{"compound": "RuCo2Ni2Al5", "space_group": "P4mm", "system": "(110) surface, 4.1 Å film", "method": "WC", "remark": "doubtful: it includes the strain energy of another functional's geometry", "surface formation energy [J/m2]": 2.37}
{"compound": "CaMg5Y4", "space_group": "P4/mmm, No. 123", "system": "(101)-oriented surface, 11.1 Å film", "method": "SOGGA", "remark": "doubtful: it includes the strain energy of another functional's geometry", "surface formation energy [J/m2]": 1.07}
{"compound": "Nb2Pt3", "space_group": "Immm, No. 71", "system": "(001)-oriented surface, 21.2 Å film", "method": "PBEsol", "surface formation energy [J/m2]": 2.75}
{"compound": "GaAlBAs3", "space_group": "Imm2, No. 44", "system": "(100)-oriented surface, 5.6 Å film", "method": "r2SCAN", "surface formation energy [J/m2]": 0.86}